Computed values

## NiCo5O12 (space group P-1)
r2SCAN+U+rVV10 results
dNN(Co–O): 1.86 Å
dNN(Ni–O): 1.86 Å

## K2NaPuF8 (space group I4/mmm)
r2SCAN+U results
dNN(Pu–F): 2.18 Å
dNN(Na–F): 2.48 Å
dNN(K–F): 2.65 Å

## Cr3Ru (space group P4/mmm)
DFT-r2SCAN results
nearest-neighbour spacing d(Cr–Cr): 2.53 Å
dNN(Cr–Ru): 2.60 Å

## AgMnInCl6 (space group P42nm)
r2SCAN+U results
dNN(In–Cl): 2.53 Å
dNN(Mn–Cl): 2.55 Å
dNN(Ag–Cl): 2.70 Å

## SrIrZnGa2 (space group P4/mmm)
DFT-r2SCAN results
dNN(Ir–Ga): 2.39 Å
dNN(Ir–Zn): 2.43 Å
dNN(Sr–Zn): 3.37 Å

## gadolinium zirconate (Gd2Zr2O7) (space group P21/c)
DFT-r2SCAN results
dNN(Zr–O): 1.99 Å
dNN(Gd–O): 2.27 Å

## TiMn3Pd12 (space group P4/mmm)
DFT-r2SCAN results
nearest-neighbour spacing d(Pd–Pd): 2.73 Å
dNN(Ti–Pd): 2.73 Å
dNN(Mn–Pd): 2.75 Å

## Ca2Pt2Cd (space group Immm)
DFT-r2SCAN results
nearest-neighbour spacing d(Pt–Pt): 2.65 Å
dNN(Pt–Cd): 2.75 Å
dNN(Ca–Pt): 3.01 Å